When BaSrFe2Rh2P4 (C222) is calculated with MS1, the E_f is -0.8 eV atom⁻¹.
When Co5Ta (#65) is calculated with DFT (r2SCAN), the density of states N(E) averaged over approximately EF ± 0.4 eV is 0.724 states/eV per atom, the near-EF spin polarization is -55.55 % and the largest on-site spin moment is 1.746 Bohr magnetons.
We ran hybrid DFT (HSE06) on a (010)-oriented surface of ordered Mg0.5Zn0.5Se (#26) (14.2 Å slab) and found that its CBM depth below vacuum is 3.4 eV.
We ran DFT (r2SCAN) on In3CuSc12 (#123) and found that its density of states N(E) averaged over approximately EF ± 0.4 eV is 0.933 states/eV per atom and its largest on-site spin moment is 0.562 Bohr magnetons.